Formula; Symmetry; Case; Method; Remark; Result
FeCoNi; #107; Pt substituting for Co, 1 in 9; PBE; -; "density of states within about 0.4 eV of the Fermi level 1.073 states/eV per atom; spin polarisation near the Fermi level -52.99 %; net spin moment of the cell 42.26 μB; largest spin moment on one atom 2.591 μB"
BaFe2Al9; P6/mmm; -; PBE; doubtful; density of states within about 0.4 eV of the Fermi level 0.527 states/eV per atom